LDA gives ordered Si₀.₅Ge₂.₅N₄ in Pm, No. 6 an E_form of -0.64 eV/atom.
r2SCAN gives RbLaTiO₄ in I4mm, No. 107 a volume per atom of 16.5 Å^3/atom.
PBE gives NbRu in P4/mmm, No. 123 (+2.4% axial strain along [110] at fixed cross-section) an electronic DOS in a window of about ±0.2 eV centered on the Fermi energy of 1.238 states/eV per atom, an average Fermi velocity of 4.301 10⁵ m/s and a uniaxial stress (tension positive) of 6.909 GPa.
PET-OMat-S (machine-learned potential) predicts that FeAu₇ in Fm-3m, No. 225 (remark: not the ground state) has an E_form of 0.09 eV/atom.
r2SCAN predicts that cubic perovskite SrRuO₃ (remark: not the ground state) has a magnetization M of 0.45 μ_B/atom. Experiment gives SrRuO3 (GdFeO3-type orthorhombic perovskite, Pnma) a saturation moment per atom of 0.32 μB (approximate).
MACE-MPA-0+D3(BJ) (machine-learned potential) predicts that 4H-SnSe2 in P63mc (-4.5% biaxial strain in the (0001) plane, other dimensions held) has a strain energy of 44.42 meV per atom and a mean in-plane stress σ∥ (positive = tensile) of -6.785 GPa.
PBEsol predicts that Ti₂CGe MAX phase in P6₃/mmc, No. 194 ([0001] axis strained uniaxially by -2.25%) has a calculated band-gap energy of 0.00 eV. Experiment gives unstrained Ti2CGe (P63/mmc) a band gap of 0 eV (a metal, no gap).
PBE predicts that Cd₂Zn in P6₃/mmc, No. 194 (at p = 6 GPa) has an electronic DOS in a window of about ±0.2 eV centered on the Fermi energy of 0.320 states/eV per atom.
PBE gives CsLiS in P6₃/mmc, No. 194 a Debye temperature derived from elastic moduli of 235.6 K.
optB88-vdW predicts that B1 HfC (+0.5% biaxial strain parallel to (110)) has an electronic DOS in a window of about ±0.2 eV centered on the Fermi energy of 0.141 states/eV per atom, a strain energy of 1.038 meV per atom and a mean in-plane stress σ∥ (positive = tensile) of 2.591 GPa.
SevenNet-0 (machine-learned potential) predicts that Ca₂RuO₄ in Cmce, No. 64 has an E_form of -2.14 eV/atom.
r2SCAN gives In₂GaAlN₄ in Fmm2, No. 42 an energy relative to the I-4 ordering of 36.24 meV per atom.
r2SCAN predicts that TaVNb2O10 in P1 (-3% biaxial strain in the (010) plane) has a calculated minimum vertical band gap of 1.844 eV.
PBEsol gives Pb5CdTe6 in C2/m (+1% uniaxial strain along [100]) a strain energy of 0.476 meV per atom and a uniaxial stress (tension positive) of 0.459 GPa.
PBE predicts that CaFeGa₉ in P6₃/mmc, No. 194 has a cell parameter a of 7.583 Å and a unit-cell edge length c of 8.021 Å.
r2SCAN predicts that KTi₂TaO₆ in P4mm, No. 99 (at p = 15 GPa) (remark: not the ground state) has a magnetization M of 0.17 μ_B/atom.
r2SCAN predicts that TiSiC₂ in Cm, No. 8 (at p = 6 GPa) has a reciprocal of the direction-averaged inverse hole effective mass of 0.806 mₑ.
PBE gives VReS₄ in P-6m2, No. 187 (-1.5% biaxial strain parallel to (0001)) an electronic DOS in a window of about ±0.2 eV centered on the Fermi energy of 0.790 states/eV per atom.
PBE gives HfZrS3O in Imma (Imm2 order with 36% unlike pairs) an energy relative to the Amm2 ordering of 26.79 meV per atom.
r2SCAN gives SrMn₂BiO₆ in I4mm, No. 107 ([100] axis strained uniaxially by -1.2%) a volume per atom of 11.5 Å^3/atom.
HSE06 gives ZrTiS2Se2 in P3m1 (remark: doubtful: the step to a band edge, which was taken from another method's bands, may not hold here) a calculated minimum vertical band gap of 0.837 eV.
PBE+D3(BJ) gives Bi6Te5Se in P3m1 (+2% uniaxial strain along [1-100], other dimensions held) (remark: doubtful: the gap is so narrow that the bands may be crossed or inverted) a calculated band-gap energy of 0.04 eV.
PBE gives Pd₃NiGe₂Si₂ in Pm, No. 6 ([100] axis strained uniaxially by -1.5%) a volume per atom of 15.1 Å^3/atom.
MACE-MPA-0 (machine-learned potential) gives Fe₄CoPtNi₂ in P4/mmm, No. 123 a second-order elastic constant C11 of 322.4 GPa, a second-order elastic constant C12 of 65.83 GPa, a second-order elastic constant C13 of 179.3 GPa, a second-order elastic constant C33 of 198.4 GPa and a second-order elastic constant C44 of 114.3 GPa.